{"formula": "Ga2Sc2YN5", "sg": "No. 166", "case": "neutral H interstitial, 30-atom host supercell, chemical potentials taken from the elemental phases", "xc": "GGA-PBE", "remark": "doubtful: it includes the strain energy of another functional's geometry", "formation enthalpy [eV]": 1.22}
{"formula": "V2MnK2O7", "sg": "No. 113", "case": "neutral vanadium-site vacancy, 24-atom host supercell, chemical potentials taken from the elemental phases", "xc": "GGA-PBE", "remark": "doubtful: it includes the strain energy of another functional's geometry", "formation enthalpy [eV]": 10.14}
{"formula": "Nb2CP", "sg": "P63/mmc", "case": "neutral P-on-C antisite, 32-atom cell, from the pure elements", "xc": "PET-MAD-S 1.6 (machine-learned potential)", "formation enthalpy [eV]": 0.65}
{"formula": "SiGe7", "sg": "No. 25", "case": "neutral Ge-site vacancy (site 2 of 5), supercell size: 32 atoms, chemical potential limit: Si-rich", "xc": "GGA-PBE", "remark": "doubtful", "formation enthalpy [eV]": 2.63}
{"formula": "GeSiS2Se2", "sg": "C2", "case": "neutral Si vacancy, 30-atom cell, from the pure elements", "xc": "LDA", "formation enthalpy [eV]": 3.42}
{"formula": "In2SeS", "sg": "P-6m2", "case": "neutral S interstitial, 32-atom cell, from the pure elements", "xc": "PBE+D3(BJ)", "formation enthalpy [eV]": -0.18}
{"formula": "NiTiSi2", "sg": "No. 123", "case": "neutral Ti-site vacancy, 32-atom host supercell, chemical potentials taken from the elemental phases", "xc": "SevenNet-0 (machine-learned potential)", "remark": "doubtful: it relaxed to a cell whose proportions differ from the given one's by over 8%", "formation enthalpy [eV]": 1.72}
{"formula": "MoWSi4", "sg": "No. 65", "case": "neutral Si-site vacancy (next to 2 Mo, 5 Si and 3 W), 36-atom host supercell, chemical potentials taken from the elemental phases", "xc": "r²SCAN", "formation enthalpy [eV]": 2.88}
{"formula": "α-Ga2O3", "sg": "No. 167", "case": "neutral Li interstitial, supercell size: 40 atoms, chemical potential limit: O-rich", "xc": "MACE-MPA-0 (machine-learned potential)", "formation enthalpy [eV]": -0.89}
{"formula": "Ru4Ge3Si", "sg": "No. 146", "case": "neutral Ge antisite on the Si site, 32-atom host supercell, chemical potentials taken from the elemental phases", "xc": "optB88-vdW", "remark": "doubtful: it includes the strain energy of another functional's geometry", "formation enthalpy [eV]": 0.81}
{"formula": "NbTiC", "sg": "No. 156", "case": "neutral Nb-site vacancy, 27-atom host supercell, chemical potentials taken from the elemental phases", "xc": "r²SCAN", "formation enthalpy [eV]": 4.65}
{"formula": "Ti3SrBa2O9", "sg": "No. 25", "case": "neutral Ba-site vacancy, 30-atom host supercell, chemical potentials taken from the elemental phases", "xc": "GGA-PBE", "remark": "doubtful", "formation enthalpy [eV]": 8.45}